Computed values

Q: What does PET-OMat-S (machine-learned potential) give for Ir<sub>2</sub>Pt (space group Cmcm, #63)?
A: The volume is 14.9 Å³/atom.

Q: What does HSEsol give for a 2D sheet of WOF<sub>3</sub> (space group Cmcm, #63) (thickness 1 layer)?
A: The calculated band gap is 0.00 eV.

Task: estimate the HSE06+D3(BJ) result for a Te-on-S substitution (site 2 of 3) in Ga<sub>6</sub>Al<sub>2</sub>Se<sub>5</sub>S<sub>3</sub> (space group P3m1, #156) (1 in every 9 substituted).
Answer: calculated widest gap near the Fermi level 1.777 eV and calculated gap between filled and empty levels 1.777 eV

Q: What does DFT-r2SCAN give for BaCdOPo(11-20) (space group P6<sub>3</sub>mc, #186) (4.5 Å slab)?
A: The ionization energy is 4.68 eV.

Q: What does DFT-r2SCAN give for CoPtSi(110) (space group F-43m, #216) (3.9 Å slab) (remark: doubtful: it includes the strain energy of another functional's geometry)?
A: The surface energy is 1.78 J/m2.

Q: What does DFT-HSE06 give for CrCdO<sub>6</sub>I(11-20) (space group P312, #149) (5.1 Å slab) (remark: not the ground state)?
A: The electron affinity is 4.75 eV.

Task: estimate the DFT-PBEsol result for Ta<sub>5</sub>Co(010) (space group Cmmm, #65) (13.3 Å slab).
Answer: surface energy 2.74 J/m2

Task: estimate the HSE06+D3 result for Al<sub>2</sub>InGaTe<sub>2</sub>Se<sub>2</sub> (space group Pm, #6).
Answer: energy of mixing from In3GaTe2Se2 and Al3GaTe2Se2 in the R3m structure -7.317 meV/atom

Q: What does DFT-r2SCAN give for a Cd-on-Mo substitution in MoP (space group P3m1, #156) (1 in every 18 substituted)?
A: The lattice constant a is 3.262 Å, the lattice constant c is 3.189 Å, the mean distance from the doped site to its 6 nearest neighbours is 2.591 Å and the change in volume per atom is 1.888 %.

Q: What does DFT (LDA) give for Cs<sub>2</sub>TaI<sub>6</sub>(111) (space group Fm-3m, #225) (6.6 Å slab)?
A: The density of states within about 0.2 eV of the Fermi level is 1.195 states/eV per atom.

Q: What does MACE-MPA-0 (machine-learned potential) give for RuRh<sub>3</sub>Co<sub>2</sub> (space group P3m1, #156)?
A: The lowest optical phonon at the zone centre (negative if imaginary) is 69.33 cm⁻¹.

Q: What does DFT-HSE06 give for CsLiSeO4 (space group F-43m)?
A: The volume is 19.4 Å³/atom.

Task: estimate the DFT-r2SCAN result for FeCo<sub>2</sub> (space group C2/m, #12).
Answer: density of states within about 0.2 eV of the Fermi level 0.647 states/eV per atom, spin polarisation near the Fermi level -59.87 % and largest spin moment on one atom 2.981 μB

Q: What does HISS give for a neutral Fe-on-Nb antisite (site 2 of 5) in Nb<sub>14</sub>WFe (space group P4/mmm, #123) (32-atom simulation cell)?
A: The density of states within about 0.4 eV of the Fermi level is 0.805 states/eV per atom.

Q: What does DFT-PBEsol give for a Zn-on-Cu substitution (site 2 of 2) in SrCu (space group P6<sub>3</sub>/mmc, #194) (1 in every 16 substituted)?
A: The substitution energy is -0.23 eV.

Q: What does DFT-HSE06 give for a H-on-O substitution (site 1 of 2) in paramontroseite VO<sub>2</sub> (space group Pnma, #62) (1 in every 16 substituted) (remark: doubtful: it includes the strain energy of another functional's geometry)?
A: The substitution energy is 3.40 eV.

Task: estimate the DFT-PBEsol result for CuInSn(100) (space group P4/nmm, #129) (6.7 Å slab).
Answer: calculated band gap 0.00 eV

Task: estimate the DFT (LDA) result for a Ta-on-Sc substitution (site 2 of 2) in Y<sub>3</sub>ScO<sub>6</sub> (space group R-3, #148) (1 in every 4 substituted).
Answer: net spin moment of the cell 1.995 μB and largest spin moment on one atom 1.210 μB

Q: What does DFT-PBEsol give for TaPt<sub>5</sub>(010) (space group Cmmm, #65) (11.8 Å slab)?
A: The work function is 5.03 eV.

Q: What does r2SCAN+rVV10 give for a Se-on-Cu substitution in Cu<sub>2</sub>CdSiS<sub>4</sub> (space group Pmn2<sub>1</sub>, #31) (1 in every 8 substituted)?
A: The substitution energy is 2.49 eV.

Task: estimate the DFT-r2SCAN result for a neutral C vacancy defect (next to 1 Mo and 3 Si) in Ti<sub>2</sub>Si<sub>2</sub>MoC<sub>5</sub> (space group R3m, #160) (40-atom cell, μ<sub>i</sub> = μ<sub>i</sub>(pure element)).
Answer: formation energy 1.50 eV

Q: What does DFT-HSE06 give for C14 MgIr<sub>2</sub> (remark: doubtful: it includes the strain energy of another functional's geometry)?
A: The formation energy is -0.31 eV/atom.

Q: What does DFT-HSE06 give for a Pd-on-Sn substitution in NiAs-type SnCu (space group P6<sub>3</sub>/mmc, #194) (25% Pd doping)?
A: The density of states within about 0.4 eV of the Fermi level is 0.365 states/eV per atom.

Q: What does DFT-PBEsol give for Li<sub>2</sub>ZnSiS<sub>4</sub> (space group C2, #5)?
A: The onset of strong absorption (10 per μm) is 4.078 eV, the reflectance at 589 nm is 17.64 %, the refractive index at 589 nm is 2.449, the extinction coefficient at 589 nm is 0.000, the refractive index at 193 nm is 2.368 and the extinction coefficient at 193 nm is 1.496.